{"compound": "2H-WS2 (P63/mmc) with Sb on 6.25% of the S sites (2.3×10²¹ cm⁻³)", "system": "bulk layered crystal, periodic array of neutral dopants, at the undoped r2SCAN+rVV10 lattice, no spin-orbit coupling", "method": "TASK on r²SCAN+rVV10 geometries", "remark": "not checked against measurements; its carriers are neither clearly free nor bound", "CBM weight on Sb [%]": 2.9, "difference in conduction band edge energy between spin channels (minority minus majority) [eV]": 0.028}
{"compound": "ligand substitution [Y(H2O)8]³⁺ + C2H6O7P2²⁻ → [Y(C2H6O7P2)(H2O)7]⁺ + H2O in water", "system": "ligand, in any protonation state: 1-hydroxyethane-1,1-diphosphonate", "method": "ωB97M-V/C-PCM//B3LYP-D4 with no outer waters", "remark": "the same calculation in ωB97M-V/SMD missed its lab check", "log10 of the stability constant at 25 °C": 28.3}
{"compound": "bare Ru(0001)", "system": "band of the skeletal bend at CH bonded to two C and N (mixed with the rock of CH3 bonded to C; Ru-N stretch of N bonded to two C and Ru; the highest in wavenumber of 3 such; one mode per cell) at the reacting site after the step SiH3(NiPr2) → SiH3* + NiPr2*, 1.0 nm² cell", "method": "r²SCAN+rVV10", "remark": "not checked against measurements; the product may have lower forms", "IR band intensity per simulation cell (electric field along the surface normal) [km/mol]": 0.6}
{"compound": "gaseous B(SiCl3)Cl2", "system": "name: dichloro(trichlorosilyl)borane", "method": "binary-encounter-Bethe (BEB) theory on G0W0 levels//ωB97X-D3(BJ)", "remark": "not checked against measurements", "Maxwell-averaged electron ionisation rate coefficient ⟨σv⟩ at Te = 2 eV [m³/s]": 3.1e-16, "Maxwell-averaged electron ionisation rate coefficient ⟨σv⟩ at Te = 3 eV [m³/s]": 3.3e-15, "Maxwell-averaged electron ionisation rate coefficient ⟨σv⟩ at Te = 5 eV [m³/s]": 2.5e-14, "Maxwell-averaged electron ionisation rate coefficient ⟨σv⟩ at Te = 10 eV [m³/s]": 1.4e-13}
{"compound": "diamond (C)", "system": "substitutional Be atom next to a substitutional O atom, charge +1, spin 1/2, about Cs symmetry, nucleus: C with 4 C at 1.53 to 1.55 Å, 2.42 Å from the atom with the most spin", "method": "r²SCAN on HSE06 geometries", "Voronoi spin population of the atom [electrons]": 0.033}
{"compound": "Zn0.67Mg0.33O with 4.17% cation-site Hf doping compensated by 4.17% cation-site vacancies in the layered-hexagonal (h-BN-type) phase, layers held planar", "system": "relaxed lattice parameters and positions (zero stress), one Zn28Mg16Hf2O48 SQS, no configurational averaging", "method": "HSE06 on r²SCAN+rVV10 geometries", "remark": "not checked against measurements", "energy relative to the wurtzite phase [meV per formula unit]": 28.7}
{"compound": "amorphous indium gallium oxide with an atomic In:Ga ratio of 1:5", "system": "O atom (bonded to 3 Ga; 3.53 Å from the defect) at an O vacancy with two H 4.2 and 7.2 Å away (charge +2; as one H on metal and a hydroxyl; the missing O was bonded to 3 Ga; the metals nearest to the vacant site are Ga at 1.9 Å, Ga at 2.2 Å, Ga at 2.3 Å, Ga at 3.0 Å and Ga at 3.0 Å)", "method": "r2SCAN", "remark": "such values missed their lab check; a learned potential made the glass", "¹⁷O C_Q [MHz]": 5.52, "EFG tensor asymmetry": 0.03}
{"compound": "gaseous TiH(vinyl)3", "system": "name: hydridotrivinyltitanium", "method": "B2GP-PLYP-D3(BJ)//ωB97X-D3(BJ)", "remark": "not checked against measurements", "VIE [eV]": 9.08, "IE_ad (rearranged cation structure) [eV]": 5.83, "adiabatic electron affinity (anion optimises to a rearranged structure) [eV]": 0.83, "E(neutral) − E(anion) at the rearranged anion geometry [eV]": 1.46}
{"compound": "Si0.5Ge0.5(100)-(2×1):H (one H bonded to each dimer atom)", "system": "band of the torsion of CH3 bonded to C (mixed with the motion of the slab's own bonds; one mode per cell) at the reacting site after the step Si-H* + Hf(NEtMe)4 → Si-Hf(NEtMe)3* + HNEtMe, computational cell 1.2 nm² in area", "method": "r²SCAN+rVV10", "remark": "not checked against measurements; one random arrangement of the alloy; the product may have lower forms; less sure, as it couples to atoms that were held", "IR band intensity per simulation cell (electric field along the surface normal) [km/mol]": 0.0}
{"compound": "HfO2/SiO2 on Si(001)", "system": "O atom (bonded to 2 Si at 1.64 to 1.65 Å with an angle of 144°; 3.6 Å from the defect's centre; 2.4 Å into the amorphous SiO2 from the Si/SiO2 interface at the channel's lower face) at an O vacancy (charge 0; 0.2 Å into the Si from the Si/SiO2 interface at the channel's lower face) in a stack", "method": "r²SCAN ΔSCF on HSE06 geometries", "remark": "atoms' shifts narrowly missed their lab check; one small model of the interface", "O 1s core-level shift (CLS) referenced to the same atom in the defect-free cell [eV]": 0.04}
{"compound": "low-cristobalite SiO2(101) (single-silanol coverage: 4.9 nm⁻²)", "system": "band of the O-H stretch of weakly hydrogen-bonded OH bonded to Si (the lower in wavenumber of 2 such; 2 modes per cell) at the reacting site before the step O-H* + HfI4 → O-HfI3* + HI, computational cell 1.6 nm² in area", "method": "r²SCAN+rVV10", "remark": "not checked against measurements", "IR band intensity per simulation cell (electric field along the surface normal) [km/mol]": 37}
{"compound": "α-GeSe", "system": "Pt-for-Ge substitution", "method": "r²SCAN+rVV10 with HSE06 band edges", "remark": "spin-orbit coupling matters here, and is left out; less sure for a partly filled d or f shell", "ε(-2/0) − Ev [eV]": 0.77, "Ec − ε(-2/0) [eV]": 0.59}
{"compound": "amorphous Al2O3 between TiN(001) electrodes", "system": "N atom (bonded to 1 H at 1.04 Å and 3 Ti at 2.14 to 2.16 Å; bonded to the added H; 4.2 Å into the electrode from the electrode's other outer plane) at interstitial H (3.6 Å into the electrode from the electrode's outer plane) in a stack", "method": "r²SCAN ΔSCF", "remark": "atoms' shifts narrowly missed their lab check; one small model of the interface; the stack has a lower, rebuilt form", "N 1s BE (vs. EF, calibrated to one measured line) [eV]": 397.98, "N 1s XPS chemical shift from the mean line of the electrode interior in the defect-free stack [eV]": 0.85}
{"compound": "N2O* → NO* + N* on Rh(111) at an hfac precoverage of 1.3 nm⁻²", "system": "1.57 nm² cell, hfac: hexafluoroacetylacetonate", "method": "r²SCAN+rVV10//rev-vdW-DF2", "remark": "not checked against measurements; the slab's lower magnetic state isn't used", "ΔE of reaction with adsorbates at infinite separation [eV]": -2.06}
{"compound": "bond cleavage in adsorbed N(CH3)2 yielding CH3NCH2* + H* on the Mo/Si termination of tetragonal MoSi2(110)", "method": "optB88-vdW//rev-vdW-DF2", "remark": "not checked against measurements", "ΔE of reaction with adsorbates at infinite separation [eV]": -0.27}
{"compound": "amorphous gallium zinc oxide with an atomic Ga:Zn ratio of 1:1", "system": "O atom (neighbours Ga at 1.80 Å (which has 4 O), Ga at 1.88 Å (4 O), Zn at 1.95 Å (5 O)), quenched sample no. 4, free of defects", "method": "HSE06 ΔSCF on r²SCAN geometries", "remark": "not checked against measurements; a learned potential made the glass", "O 1s chemical shift in binding energy, referenced to the average of all O sites in the defect-free film [eV]": 0.06}